| Compound | Functional | Remark | E_a relative to separately adsorbed reactants [eV] |
|---|---|---|---|
| the reaction cyclo[C(CH2CH2)CHCHCHCH]* + O* → cyclo[C(CHCH2)CHCHCHCH]* + OH* on Ru(10-11) | RPBE//rev-vdW-DF2 | only an estimate, as no saddle converged | 1.22 |
| CH3C(CH3)N + O → CH3C(CH2)N + OH reaction with all species adsorbed on Mo(110) | r2SCAN+rVV10//rev-vdW-DF2 | the same calculation in rev-vdW-DF2 missed its lab check | 1.32 |